Calculated properties

Sc4Rh7Ge6 (space group Im-3m), compare: mixture by PBEsol against the same mixture → energy above the competing phase assemblage at the GGA-PBEsol level -61 meV per atom
Zr2CuSb3 (space group P-4m2, no. 115), compare: mixture by PBEsol against the same mixture → energy above the competing phase assemblage at the GGA-PBEsol level 65 meV per atom
GdMgPd2 (space group Fm-3m, no. 225), compare: mixture by PBEsol against the same mixture → energy above the competing phase assemblage at the GGA-PBEsol level 42 meV per atom
nickel trihydroxide (space group R3, no. 146), compare: mixture by PBEsol against the same mixture → energy above the competing phase assemblage at the GGA-PBEsol level -87 meV per atom